Simulation summary

hydrogen interstitial near the heterointerface of an amorphous Al2O3 film on amorphous SiO2, 4.7 Å into the amorphous SiO2 from interface 1, bonded to 1 O at charge +1, bonded to 1 Si at charge -1 by HISS (remark: one site in one model; a metastable level in HSE06; includes a wider rearrangement of the stack; the H stays a proton, with its electrons on the stack's own atoms; not converged with the cell's size; the same calculation in HSE06 missed its lab check) -> E(+1/0) − EV, with EV of amorphous Al2O3 5.45 eV